Computed values

Compound, Case, Functional, Remark, Shift in C 1s binding energy from that of C bonded to 3 H and Al in gaseous trimethylaluminum (TMA) [eV]
a-SiO2 with CH3 bonded to surface Si at 4.1 groups/nm², "C atom (in CH3; bonded to 3 H, and to Si of the surface) of reacted AlMe3 (split into C2H6Al (on O) and CH3 (on Si)), 0.69 nm⁻² coverage", HSE06 ΔSCF on r2SCAN+rVV10 geometries, "not checked against measurements; one small patch, and a learned potential made the glass; other products may be lower", -0.16